monoclinic CHf6N5 (space group C2/m), -1.6% [100] uniaxial strain by DFT (r2SCAN) -> unit-cell parameter a 13.77 Å, cell parameter along the b axis 3.213 Å, unit-cell parameter c 6.414 Å, D_calc 13.84 g/cm3, ⟨dNN⟩ 2.226 Å, distance from hafnium to the closest atom in its first coordination shell 2.204 Å
tetragonal BeCdP4Si2 (space group I-4), external pressure of 12 GPa by DFT-PBE -> unit-cell parameter a 5.191 Å, unit-cell parameter c 10.15 Å, D_calc 3.660 g/cm3, ⟨dNN⟩ 2.176 Å, distance from phosphorus to the closest atom in its first coordination shell 2.115 Å, d_max from P to its first coordination shell 2.428 Å